First-principles data

wurtzite GaN (P63mc), In on Ga's site next to interstitial F, charge 0, spin 1/2, about C1 symmetry, nucleus: Ga with 4 N at 1.91 to 1.94 Å, 1.91 Å from the atom with the most spin by PBEsol on HSE06 geometries (remark: this charge is never the stable one) => quadrupole coupling eQVzz/h of ⁶⁹Ga 13.4 MHz, net spin on the atom (in its Voronoi cell) 0.003 electrons
β-Ga2O3, vacancy–Zn defect pair (Va_{O}–Zn_{Ga}), charge 0, spin 1/2, on the O site with 3 Ga at a mean 1.91 Å and the Ga site with 6 O at a mean 2.00 Å, about C1 symmetry, nucleus: Ga with 5 O at 1.91 to 1.98 Å, 3.51 Å from the atom with the most spin by HSE06 (remark: this charge is never the stable one) => quadrupole coupling eQVzz/h of ⁶⁹Ga 31.3 MHz, field-gradient asymmetry η 0.13, net spin on the atom (in its Voronoi cell) 0.065 electrons, net s spin on the atom (in its PAW sphere) 0.004 electrons, net p spin on the atom (in its PAW sphere) 0.007 electrons, net d spin on the atom (in its PAW sphere) 0.005 electrons